Q: What does PET-OMat-S (machine-learned potential) give for MgO₃Zn₂ (space group P3m1, trigonal) (-0.75% (0001) biaxial strain)?
A: The volume is 12.3 Å³ per atom.

Task: estimate the DFT-PBEsol result for HfLi₂MoO₆ (space group R3, rhombohedral) (+0.8% (0001) biaxial strain).
Answer: volume 11.2 Å³ per atom

Q: What does vdW-DF2 give for O₄TiV (space group Cmmm, orthorhombic)?
A: The computed band gap is 0.00 eV.

Task: estimate the PBE+D3(BJ) result for BrCl₃Mg₂ (space group P1̄, triclinic).
Answer: energy relative to the Cm order -1.010 meV/atom

Task: estimate the HSE06@PBE result for 1T-S₂Sn (+0.5% (0001) biaxial strain).
Answer: computed band gap 1.96 eV
In experiments on unstrained S2Sn (P-3m1), the band gap is 2.31 eV.

Q: What does PET-OMAD-S (machine-learned potential) give for BaF2 (space group P-62m)?
A: The bulk modulus is 65 GPa.
When BaF2 (fluorite, Fm-3m) is measured, the bulk modulus is 55.52 GPa (single crystal, 295 K, adiabatic, from single-crystal constants, ultrasonic pulse).

Task: estimate the LDA (VWN) result for Be2BiBr (space group P3m1) (on the lattice of Be2BiI).
Answer: density of states within about 0.2 eV of the Fermi level 0.147 states/eV per atom

Q: What does DFT-PBE give for NaLiV2O4 (space group P-3m1)?
A: The density is 4.513 g/cm³, the mean distance to the nearest neighbour is 2.056 Å, the lattice constant a is 2.776 Å, the lattice constant c is 10.79 Å and the mean distance from the V site to its 6 nearest neighbours is 2.014 Å.

Task: estimate the PBE+D3(BJ) result for Mo₃S₇SeW (space group P3m1, trigonal) (+2% biaxial strain in (0001), no Poisson relaxation) (remark: doubtful: the gap is so narrow that the bands may be inverted).
Answer: mean electron mass 0.62 electron masses

Task: estimate the DFT-PBE result for Hg₅S₂Se₃ (space group I4̄m2, tetragonal) (remark: without LO-TO splitting).
Answer: top optical phonon 226 cm⁻¹

Q: What does DFT (LDA) give for IrRu₄ (space group P3̄m1, trigonal) (uniaxial [0001] strain of -1.5%)?
A: The density of states within about 0.2 eV of the Fermi level is 0.814 states/eV per atom.

Task: estimate the DFT-PBEsol result for CaHgP (space group P-62m).
Answer: energy of formation -0.61 eV per atom